formula; space group; functional; linear pressure coefficient of Eg [meV/GPa]; calculated dE_g/d ln V [eV]; calculated logarithmic volume derivative of the minimum direct bandgap [eV]; log-log slope of magnetic moment versus volume; bulk modulus [GPa]
SrFe4O8; P-1; r²SCAN+U; 6.9; -0.55; -0.41; 0.11; 79.8
Sc2V3O8; P-1; r²SCAN+U; -0.2; 0.04; 0.39; 0.35; 187